Calculated properties

We ran r2SCAN+rVV10 on PbS(100) on a BAs(100) substrate, fit 2 and found that its work of separation per unit area is 0.713 J/m^2, its minimum atom–atom distance between film and substrate is 2.25 Å and its interfacial dipole is -0.953 eV.
We ran r2SCAN+rVV10 with HSE06 band edges on R-3m As(0001) on P-3m1 MgBr2(0001) (remark: this method failed a lab check: a barrier's change between two metals on one substrate) and found that its E_c − E_F at the interface is 1.94 eV and its E_F − E_v at the interface is 3.52 eV.